## CoCu (Pmma), at 20 GPa
GGA-PBEsol results
Voigt-Reuss-Hill Poisson ratio ν$_{VRH}$: 0.356
longitudinal acoustic velocity (polycrystalline average): 6.378 km s⁻¹
S-wave velocity of the polycrystalline material: 3.012 km s⁻¹
θ$_{D}$^el: 467.7 K

## Cu3IrAl8 (Pm-3m)
r2SCAN meta-GGA results
Voigt-Reuss-Hill Poisson ratio ν$_{VRH}$: 0.297
longitudinal acoustic velocity (polycrystalline average): 5.970 km s⁻¹
S-wave velocity of the polycrystalline material: 3.205 km s⁻¹
θ$_{D}$^el: 422.2 K

## InMnNb (P6$_{3}$/mmc)
DFT-LDA results
Voigt-Reuss-Hill Poisson ratio ν$_{VRH}$: 0.350
longitudinal acoustic velocity (polycrystalline average): 4.952 km s⁻¹
S-wave velocity of the polycrystalline material: 2.377 km s⁻¹
θ$_{D}$^el: 316.3 K

## Ag$_{3}$BiSe$_{4}$ (P$\bar{4}$3m)
SG4 results
Voigt-Reuss-Hill Poisson ratio ν$_{VRH}$: 0.431
longitudinal acoustic velocity (polycrystalline average): 3.151 km s⁻¹
S-wave velocity of the polycrystalline material: 1.099 km s⁻¹
θ$_{D}$^el: 123.5 K

## Ag$_{3}$Cd (Pm$\bar{3}$m), same cell size and shape as Ag$_{3}$In
optPBE-vdW results
Voigt-Reuss-Hill Poisson ratio ν$_{VRH}$: 0.362
longitudinal acoustic velocity (polycrystalline average): 3.202 km s⁻¹
S-wave velocity of the polycrystalline material: 1.490 km s⁻¹
θ$_{D}$^el: 186.2 K

## Ru$_{2}$Sc (Fd$\bar{3}$m)
GGA-PBEsol results
Voigt-Reuss-Hill Poisson ratio ν$_{VRH}$: 0.397
longitudinal acoustic velocity (polycrystalline average): 5.596 km s⁻¹
S-wave velocity of the polycrystalline material: 2.317 km s⁻¹
θ$_{D}$^el: 310.6 K

## NaBa2O6I (Fm-3m)
DFT-LDA results
Voigt-Reuss-Hill Poisson ratio ν$_{VRH}$: 0.242
longitudinal acoustic velocity (polycrystalline average): 5.562 km s⁻¹
S-wave velocity of the polycrystalline material: 3.244 km s⁻¹
θ$_{D}$^el: 444.5 K

## MoCr4Mg (F-43m)
GGA-PBEsol results
Voigt-Reuss-Hill Poisson ratio ν$_{VRH}$: 0.304
longitudinal acoustic velocity (polycrystalline average): 7.001 km s⁻¹
S-wave velocity of the polycrystalline material: 3.718 km s⁻¹
θ$_{D}$^el: 527.6 K

## B$_{2}$CoFe$_{2}$ (P4/mbm)
GGA-PBEsol results
Voigt-Reuss-Hill Poisson ratio ν$_{VRH}$: 0.295
longitudinal acoustic velocity (polycrystalline average): 7.550 km s⁻¹
S-wave velocity of the polycrystalline material: 4.070 km s⁻¹
θ$_{D}$^el: 669.2 K

## MnRuRhGe (F-43m)
DFT-LDA results
Voigt-Reuss-Hill Poisson ratio ν$_{VRH}$: 0.327
longitudinal acoustic velocity (polycrystalline average): 6.042 km s⁻¹
S-wave velocity of the polycrystalline material: 3.061 km s⁻¹
θ$_{D}$^el: 434.9 K

## Ba$_{4}$Ni (Pm$\bar{3}$m)
r2SCAN meta-GGA results
Voigt-Reuss-Hill Poisson ratio ν$_{VRH}$: 0.244
longitudinal acoustic velocity (polycrystalline average): 2.456 km s⁻¹
S-wave velocity of the polycrystalline material: 1.430 km s⁻¹
θ$_{D}$^el: 127.5 K

## C$_{8}$H$_{6}$O$_{2}$ (P2$_{1}$/c)
r2SCAN+D3(BJ) results
Voigt-Reuss-Hill Poisson ratio ν$_{VRH}$: 0.262

## Ga$_{2}$Ni$_{2}$ScSr (P$\bar{3}$m1), same cell size and shape as SrScPt$_{2}$Ga$_{2}$
SevenNet-l3i5 (machine-learned potential) results
Voigt-Reuss-Hill Poisson ratio ν$_{VRH}$: 0.339
longitudinal acoustic velocity (polycrystalline average): 3.285 km s⁻¹
S-wave velocity of the polycrystalline material: 1.622 km s⁻¹
θ$_{D}$^el: 195.9 K

## C15 HfW$_{2}$
DFT-LDA results
Voigt-Reuss-Hill Poisson ratio ν$_{VRH}$: 0.332
longitudinal acoustic velocity (polycrystalline average): 4.653 km s⁻¹
S-wave velocity of the polycrystalline material: 2.331 km s⁻¹
θ$_{D}$^el: 299.9 K

## FeNb$_{6}$Ru (Pm$\bar{3}$)
GGA-PBEsol results
Voigt-Reuss-Hill Poisson ratio ν$_{VRH}$: 0.342
longitudinal acoustic velocity (polycrystalline average): 5.919 km s⁻¹
S-wave velocity of the polycrystalline material: 2.902 km s⁻¹
θ$_{D}$^el: 383.7 K

## AsMgZr$_{3}$ (Pm$\bar{3}$m)
vdW-DF-cx results
Voigt-Reuss-Hill Poisson ratio ν$_{VRH}$: 0.308
longitudinal acoustic velocity (polycrystalline average): 5.425 km s⁻¹
S-wave velocity of the polycrystalline material: 2.859 km s⁻¹
θ$_{D}$^el: 324.6 K

## Pb$_{4}$Po$_{3}$Te (Pm$\bar{3}$m)
GGA-PBEsol results
Voigt-Reuss-Hill Poisson ratio ν$_{VRH}$: 0.255
longitudinal acoustic velocity (polycrystalline average): 2.858 km s⁻¹
S-wave velocity of the polycrystalline material: 1.638 km s⁻¹
θ$_{D}$^el: 165.6 K

## NbAgCu4 (F-43m)
DFT-LDA results
Voigt-Reuss-Hill Poisson ratio ν$_{VRH}$: 0.306
longitudinal acoustic velocity (polycrystalline average): 5.781 km s⁻¹
S-wave velocity of the polycrystalline material: 3.058 km s⁻¹
θ$_{D}$^el: 436.5 K

## LaO$_{4}$Zn$_{3}$ (Pm$\bar{3}$n)
GGA-PBEsol results
Voigt-Reuss-Hill Poisson ratio ν$_{VRH}$: 0.353
longitudinal acoustic velocity (polycrystalline average): 5.491 km s⁻¹
S-wave velocity of the polycrystalline material: 2.615 km s⁻¹
θ$_{D}$^el: 378.5 K

## CoGdGe$_{3}$ (Cmmm)
GGA-PBEsol results
Voigt-Reuss-Hill Poisson ratio ν$_{VRH}$: 0.264
longitudinal acoustic velocity (polycrystalline average): 4.842 km s⁻¹
S-wave velocity of the polycrystalline material: 2.743 km s⁻¹
θ$_{D}$^el: 348.3 K

## CuNV$_{3}$ (Pm$\bar{3}$m), same cell size and shape as Co$_{3}$CuN
HSE06 hybrid DFT results
Voigt-Reuss-Hill Poisson ratio ν$_{VRH}$: 0.375
longitudinal acoustic velocity (polycrystalline average): 7.964 km s⁻¹
S-wave velocity of the polycrystalline material: 3.559 km s⁻¹
θ$_{D}$^el: 544.6 K

## CdLiPtV (F$\bar{4}$3m)
HSE06 hybrid DFT results
Voigt-Reuss-Hill Poisson ratio ν$_{VRH}$: 0.359
longitudinal acoustic velocity (polycrystalline average): 4.378 km s⁻¹
S-wave velocity of the polycrystalline material: 2.050 km s⁻¹
θ$_{D}$^el: 279.6 K

## Ba$_{2}$MgO$_{6}$Se (Fm$\bar{3}$m)
DFT-LDA results
Voigt-Reuss-Hill Poisson ratio ν$_{VRH}$: 0.246
longitudinal acoustic velocity (polycrystalline average): 6.323 km s⁻¹
S-wave velocity of the polycrystalline material: 3.672 km s⁻¹
θ$_{D}$^el: 527.1 K

## RbAlS2 (C2/c)
GGA-PBEsol results
Voigt-Reuss-Hill Poisson ratio ν$_{VRH}$: 0.284
longitudinal acoustic velocity (polycrystalline average): 3.354 km s⁻¹
S-wave velocity of the polycrystalline material: 1.843 km s⁻¹
θ$_{D}$^el: 202.3 K